pristine Cu(110), ordered monolayer of the amine C10H6F17N (R-NH2 → RNH2*, R = 1H,1H,2H,2H-perfluorodecyl), molecules packed at 3.19 per nm², 2 to a cell
functional: optB88-vdW on rev-vdW-DF2 geometries
remark: not checked against measurements; a thicker slab binds a little more weakly
energy change per molecule on reaction of the gas with the uncoated surface (negative if energy is released): -2.02 eV

pristine (110) face of RuAl, ordered monolayer of the amine C4H11N (R-NH2 → RNH2*, R = butyl), molecules packed at 3.19 per nm², 2 to a cell
functional: r2SCAN+rVV10 on rev-vdW-DF2 geometries
remark: not checked against measurements; r2SCAN+rVV10's magnetism here may be an artefact
energy change per molecule on reaction of the gas with the uncoated surface (negative if energy is released): -1.47 eV
bare-surface work function Φ_0: 4.82 eV

clean monoclinic ZrO2(-111), ordered monolayer of the carboxylic acid C13H10O2 (R-COOH → RCOO* + H*, R = biphenyl-4-yl, H* on a surface anion), molecules packed at 2.25 per nm², 1 to a cell
functional: rev-vdW-DF2
remark: not checked against measurements
energy change per molecule on reaction of the gas with the uncoated surface (negative if energy is released): -2.85 eV
energy change per unit area on reaction of the gas with the uncoated surface (negative if energy is released): -6.4 eV/nm²

bare AlN(10-10), ordered monolayer of the thiol C7H8S (R-SH → RS* + H*, R = benzyl, H* on a surface anion), 2.59 molecules per nm², 2 per cell
functional: r2SCAN+rVV10 on rev-vdW-DF2 geometries
remark: not checked against measurements
energy change per molecule on reaction of the gas with the uncoated surface (negative if energy is released): -3.76 eV